LDA predicts that cubic sodium tantalate [Pm-3m] has an energy relative to the Fd-3m structure of -91.39 meV/atom.